{"compound": "Fe₆InPb₅", "space_group": "Imm2, No. 44", "method": "PBEsol", "FeIn–FePb mixing energy (P6/mmm endmembers as reference) [meV/atom]": -16.56, "ν_VRH": 0.274, "longitudinal sound velocity v_l (polycrystalline) [km s⁻¹]": 3.696, "v_t (polycrystal) [km s⁻¹]": 2.061, "Debye temperature from elastic constants [K]": 257.3}